Calculated properties

With PET-OMat-S (machine-learned potential), we obtain for Au5InS4 in P-1, triclinic a lowest optical-branch frequency at the BZ center (negative for an imaginary mode) of 27.94 cm^-1. Calculations on Na2Li2TiS2O2 in C2/m, monoclinic with MACE-MPA-0 (machine-learned potential) yield a lowest optical-branch frequency at the BZ center (negative for an imaginary mode) of -280.6 cm^-1. Calculations on Ta2MoCo8Ni in P3m1 with PET-OMat-S (machine-learned potential) yield a lowest optical-branch frequency at the BZ center (negative for an imaginary mode) of -41.55 cm^-1. With GGA-PBEsol, we obtain for Cd4Zn2S3Te3 in P3m1, trigonal a lowest optical-branch frequency at the BZ center (negative for an imaginary mode) of 19.23 cm^-1. With GGA-PBEsol, we obtain for TaRh in P2_1/m, monoclinic a lowest optical-branch frequency at the BZ center (negative for an imaginary mode) of 78.04 cm^-1. With r2SCAN+D3(BJ), we obtain for C5H8NO3PS in P21/c (at 1.5 GPa) a lowest optical-branch frequency at the BZ center (negative for an imaginary mode) of 60.68 cm^-1. Calculations on MnFePdNi5 in Amm2 with MACE-MPA-0 (machine-learned potential) yield a lowest optical-branch frequency at the BZ center (negative for an imaginary mode) of 131.9 cm^-1. With GGA-PBEsol, we obtain for SrPt2SiGe in I4mm, tetragonal a lowest optical-branch frequency at the BZ center (negative for an imaginary mode) of 49.53 cm^-1. Calculations on FeRh4ZnCd2 in P4/mmm with MACE-MPA-0 (machine-learned potential) (remark: not the ground state) yield a lowest optical-branch frequency at the BZ center (negative for an imaginary mode) of 52.71 cm^-1. With MACE-MPA-0 (machine-learned potential), we obtain for Sc2Rh4Zn2B in I4/mmm a lowest optical-branch frequency at the BZ center (negative for an imaginary mode) of 87.37 cm^-1. With GGA-PBEsol, we obtain for Pb3Nb2TiO9 in P-3m1, trigonal a lowest optical-branch frequency at the BZ center (negative for an imaginary mode) of -27.52 cm^-1. Calculations on YTaO4 in Cmc2_1, orthorhombic with GGA-PBEsol yield a lowest optical-branch frequency at the BZ center (negative for an imaginary mode) of 70.22 cm^-1, a mean electronic dielectric constant ε∞ of 4.874 and a n_avg (long-wavelength limit, mean over directions) of 2.208. With MACE-MPA-0+D3(BJ) (machine-learned potential), we obtain for CaSi2O5 in Cmcm, orthorhombic a lowest optical-branch frequency at the BZ center (negative for an imaginary mode) of -205.8 cm^-1. Calculations on MgZn5Se2Te4 in P3m1, trigonal with GGA-PBEsol yield a lowest optical-branch frequency at the BZ center (negative for an imaginary mode) of 22.45 cm^-1. With PET-OMat-S (machine-learned potential), we obtain for CoNi3 in I4/mmm, tetragonal a lowest optical-branch frequency at the BZ center (negative for an imaginary mode) of 207.6 cm^-1. Calculations on Ca2FeNi3P4 in P-4m2, tetragonal with PET-OMat-S (machine-learned potential) (remark: not the ground state) yield a lowest optical-branch frequency at the BZ center (negative for an imaginary mode) of 109.4 cm^-1. Calculations on Mn2Fe3Pt5 in P4/mmm, tetragonal with r²SCAN (remark: not the ground state) yield a lowest optical-branch frequency at the BZ center (negative for an imaginary mode) of 43.00 cm^-1. Calculations on Ta2NbVC3 in Cm with PET-OMat-S (machine-learned potential) yield a lowest optical-branch frequency at the BZ center (negative for an imaginary mode) of 137.6 cm^-1. With GGA-PBEsol, we obtain for Mg2AgH5 in Cmcm, orthorhombic a lowest optical-branch frequency at the BZ center (negative for an imaginary mode) of -628.4 cm^-1. Calculations on CsRbPb2Br6 in P4/mmm, tetragonal with GGA-PBEsol yield a lowest optical-branch frequency at the BZ center (negative for an imaginary mode) of -33.21 cm^-1. Calculations on Pt2PdCo3 in P3m1, trigonal with SevenNet-l3i5 (machine-learned potential) yield a lowest optical-branch frequency at the BZ center (negative for an imaginary mode) of 28.12 cm^-1. Calculations on a sheet of SnS2 with PET-OMAD-S (machine-learned potential) yield a lowest optical-branch frequency at the BZ center (negative for an imaginary mode) of 191.3 cm^-1. Calculations on Sr2AlGaSn2H2 in P3m1, trigonal with MACE-MPA-0 (machine-learned potential) yield a lowest optical-branch frequency at the BZ center (negative for an imaginary mode) of 39.30 cm^-1. With MACE-MPA-0 (machine-learned potential), we obtain for La2NiGa4Ge2 in I4/mmm, tetragonal a lowest optical-branch frequency at the BZ center (negative for an imaginary mode) of 52.21 cm^-1. Calculations on C40H60N2O6 in P-1, triclinic (under 1 GPa) with r2SCAN+D3(BJ) yield a lowest optical-branch frequency at the BZ center (negative for an imaginary mode) of 51.22 cm^-1. Calculations on TaTi2Mo3 in I4/mmm with GGA-PBEsol yield a lowest optical-branch frequency at the BZ center (negative for an imaginary mode) of 55.63 cm^-1. Calculations on HgGeTeO6 in P312, trigonal with GGA-PBEsol yield a lowest optical-branch frequency at the BZ center (negative for an imaginary mode) of 91.90 cm^-1. With GFN1-xTB (tight binding), we obtain for Ti4AlN4 in I4/m a lowest optical-branch frequency at the BZ center (negative for an imaginary mode) of 154.3 cm^-1. With rVV10, we obtain for C4H10Se in P2_1, monoclinic (under 3 GPa) a lowest optical-branch frequency at the BZ center (negative for an imaginary mode) of 46.30 cm^-1. Calculations on BeMg3SeTe3 in Amm2, orthorhombic with r²SCAN yield a lowest optical-branch frequency at the BZ center (negative for an imaginary mode) of 48.69 cm^-1. Calculations on RaSrCaFeO6 in F-43m with GGA-PBEsol yield a lowest optical-branch frequency at the BZ center (negative for an imaginary mode) of -47.66 cm^-1. Calculations on CuZn2P2O8 in P-1, triclinic with MACE-MPA-0 (machine-learned potential) yield a lowest optical-branch frequency at the BZ center (negative for an imaginary mode) of 101.3 cm^-1.